Calculated properties

rev-vdW-DF2 predicts that the reaction RuCp2* → Ru(Cp)* + (Cp)* on Ru(0001) precovered with 1.3 (Cp) per nm² (in-plane cell area 1.59 nm²) (remark: DFT didn't follow the whole path) has a Ru-C bond length in the transition state (breaking bond) of 2.18 Å, a modulus of the imaginary harmonic frequency of the transition structure on a rigid slab of 106 cm^-1, a net adsorbate charge at the transition state from Bader analysis of -0.29 e and a ZPE correction to the forward barrier of -0.17 eV.